{"compound": "Th4Ge3S", "space_group": "I4/mmm", "method": "r2SCAN+rVV10", "heat of formation [eV/atom]": -1.24}